Calculated properties

compound & symmetry & case & functional & result \\
\hline
triclinic In2Tl2BrCl5 & P1 & - & GGA-PBEsol & mean atomic volume 32 Å3/atom \\
Li2CuGaF6 & C2/m & - & PBEsol+D3(BJ) & formation energy per atom -2.4 eV per atom \\
hexagonal GaInNiZr6 & P-6 & - & GGA-PBEsol & longitudinal acoustic velocity (polycrystalline average) 4.972 km s⁻¹; transverse wave speed cT in a polycrystalline solid 2.617 km s⁻¹; θD^el 320.6 K \\
KAgTe & P4/nmm & - & HSE06 & min. optical phonon freq. at Γ (imag. as negative) 32.59 cm-1 \\
orthorhombic SnCaLi2Te2Se2 & Fmm2 & - & GGA-PBEsol & reciprocal of the direction-averaged inverse hole effective mass 0.525 m_0; G_VRH 10.96 GPa; Young's modulus E in the Hill approximation 28.92 GPa; Poisson's ratio from the Hill-averaged bulk and shear moduli 0.319; longitudinal acoustic velocity (polycrystalline average) 2.932 km s⁻¹ \\
tetragonal CuScSe2 & P-421m & in the unit cell of ScCuS2 & evGW0@r²SCAN & calculated direct band gap 1.740 eV \\
cubic ZrNH & F-43m & - & MN15 & calculated direct band gap 4.489 eV \\
orthorhombic AlGaCaSe4 & Cmcm & - & r²SCAN & εs 10 \\